Rh2ZnGe (space group P4/mmm, no. 123) by MACE-MPA-0 (machine-learned potential) (remark: without LO-TO splitting) → maximum zone-center phonon frequency (no LO-TO splitting) 217 1/cm
τ-MnAl (space group P4/mmm, no. 123), uniaxial strain ε = +0.5% along [100] by DFT-r2SCAN → volume per atom 13.5 Å^3/atom
Ba2Au2Sn (space group C2/m, no. 12) by rev-vdW-DF2 → DOS near EF (about ±0.4 eV) 0.444 states/eV per atom
KZnSb (space group P-6m2, no. 187) by DFT-HSE06 → theoretical bandgap energy 1.10 eV
LaAgCdP2 (space group P3m1, no. 156) by DD-r²SCANH → theoretical bandgap energy 1.29 eV
HfZr4Cu (space group P4/mmm) by PET-MAD-S 1.6 (machine-learned potential) (remark: without LO-TO splitting) → maximum zone-center phonon frequency (no LO-TO splitting) 188 1/cm
Nb2TiSiC4 (space group P3m1, no. 156) by LAK → DOS near EF (about ±0.2 eV) 0.444 states/eV per atom
NbVCo2Sb2 (space group P-4m2, no. 115) by DFT-PBEsol (remark: without LO-TO splitting) → maximum zone-center phonon frequency (no LO-TO splitting) 257 1/cm